Q: What does RPBE ΔSCF on r2SCAN+rVV10 geometries give for a surface Mo atom (bonded to 10 Mo, and to C and S of the adsorbate; 0.1 Å above the adsorbate-free surface's top heavy atom) beside reacted COS (split into CO (on Mo) and S (on Mo)) on bare Mo(110) (coverage 0.89 per nm²) (remark: its lab check passed, but had no case like this; other products may be lower)?
A: The Mo 3d5/2 binding energy (referenced to the Fermi level, calibrated to one measured line) is 227.86 eV and the EB(Mo 3d5/2) − EB(substrate Mo 3d5/2) is -0.03 eV.